Task: estimate the HSE result for C22H22O4 (P-1).
Answer: calculated minimum direct band gap 3.17 eV and calculated band gap including spin-orbit coupling 2.97 eV

Q: What does r2SCAN+rVV10 give for silver phosphide (AgP15) (P-1)?
A: The single-crystal elastic constant C45 is 2.4 GPa, the single-crystal elastic constant C46 is -3.2 GPa and the single-crystal elastic constant C56 is -2.3 GPa.

Q: What does r2SCAN + SOC give for C6H7BrO4 (P21)?
A: The spin-splitting energy ΔE (VB) is 20 meV and the conduction-electron spin splitting is 1 meV.

Task: estimate the r²SCAN result for the Hf-Au-Zn compound HfAu4Zn5 (P4/mmm).
Answer: heat of formation -0.23 eV/atom

Task: estimate the r²SCAN result for the Nb-Mo compound NbMo (Cmmm).
Answer: electric field gradient V_zz at Nb 2.68 ×10²¹ V/m², Nb quadrupolar asymmetry parameter η_Q 0.53, unsigned quadrupole coupling constant (QCC) of Nb 20.8 MHz, highest zero-field quadrupole resonance frequency of the Nb nuclei 3.38 MHz, electric field gradient V_zz at Mo -2.52 ×10²¹ V/m² and Mo quadrupolar asymmetry parameter η_Q 0.33

Q: What does r²SCAN give for Ni9In2Sb (P4/mmm)?
A: The modulus of elasticity in shear is 84.5 GPa, the Young's modulus (Y) is 219 GPa, the transverse contraction ratio is 0.30, the calculated density is 9.67 g/cm3, the bulk modulus is 178 GPa and the universal anisotropy index A^U is 0.36.

Task: estimate the r2SCAN shifted to the HSE06 gap result for Cu2CdGeSe4 (Pc).
Answer: calculated absorption threshold measured from the band-gap energy 0.04 eV, direct-transition absorption onset at α = 10 × 10⁴ cm⁻¹ 1.88 eV, direct absorption coefficient at 589 nm 16 per μm and ideal solar cell efficiency for a 0.5 μm thick absorber with direct absorption only 28.8 %

Q: What does r²SCAN give for MnFe2Ru (F-43m)?
A: The number of 3d electrons per manganese atom in filled states is 5.6, the Mn 3d-band center vs. E_F (occupied states) is -2.60 eV, the number of 3d electrons per iron atom in filled states is 6.6, the Fe 3d-band center vs. E_F (occupied states) is -2.85 eV, the number of 4d electrons per ruthenium atom in filled states is 7.5 and the Ru 4d-band center vs. E_F (occupied states) is -2.84 eV.